LDA on r2SCAN+rVV10 geometries run on shorted thin-film capacitor of wurtzite-structured AlN(0001) with Ti-terminated TiN(111) as top and bottom electrodes, 8 cation planes thick, rock-salt TiN strained to fit the film, abrupt single-domain model, with 1 N added for each outermost cation at its top interface (remark: not checked against measurements; an electrode reconstructed; such voltages were far off in lab checks, mostly with the wrong sign) finished: built-in bias Vbi (TE minus BE electron barrier, D = 0) = 1.01 V